crystal & space group & case & theory & remark & specific surface energy [J m⁻²] \\
\hline
Heusler SnPd2Dy & - & (100) face & DFT-r2SCAN & - & 1.26 \\
Ta$_{3}$Se$_{4}$ & P6$_{3}$/m, no. 176 & (21$\bar{3}$0) facet & r2SCAN+rVV10 & - & 0.99 \\
Pd2AgGa & P4/mmm & (110) surface & DFT-r2SCAN & - & 1.19 \\
Ti$_{5}$GeSi$_{2}$ & I4/mcm, no. 140 & (0 0 1) facet & DFT-r2SCAN & - & 2.01 \\
Rb3K3Zn4Sn3Se13 & R3m & (11-23) surface & r2SCAN+rVV10 & may be polar & 0.32 \\
SbAsSe$_{3}$ & Pnma, no. 62 & (1 0 1) facet & r2SCAN+rVV10 & - & 0.30 \\
Sr$_{23}$MgHf$_{4}$O$_{32}$ & Cmmm, no. 65 & (0 0 1) facet & DFT-r2SCAN & - & 0.64 \\
L12 LaPd3 & Pm-3m & (110) surface & DFT-r2SCAN & - & 1.35 \\
MgAgAl & Amm2 & (102) surface & DFT-r2SCAN & - & 1.00 \\
Laves phase Ti$_{2}$Ni$_{3}$Si & - & (10$\bar{1}$0) facet, nonmagnetic calculation & DFT-PBEsol & - & 2.60 \\
NbGe & P2$_{1}$3, no. 198 & (2 0 1) facet & DFT-r2SCAN & - & 1.84 \\
ScZr$_{2}$Ga$_{2}$ & P4/mbm, no. 127 & (1 0 0) facet & DFT-r2SCAN & - & 1.74 \\
Cd$_{2}$Zn$_{2}$Te$_{3}$Se & C2, no. 5 & (3 0 $\bar{1}$) facet & DFT-r2SCAN & - & 0.30 \\
Tl$_{3}$TaSe$_{4}$ & I$\bar{4}$3m, no. 217 & (1 1 0) facet & r2SCAN+rVV10 & may be polar & 0.61 \\
Sc$_{3}$InS$_{6}$ & C2/c, no. 15 & (0 0 1) facet & DFT-r2SCAN & - & 0.50 \\
ordered inverse spinel MgGa$_{2}$O$_{4}$ & P4$_{1}$22, no. 91 & (0 0 1) facet & DFT-r2SCAN & - & 1.38 \\